Simulation summary

rev-vdW-DF2 predicts that N<sub>2</sub> adsorbed on the Mo (110) facet has a shortest bond from adsorbate N to surface Mo of 2.06 Å and a N-N bond length within the adsorbate of 1.31 Å.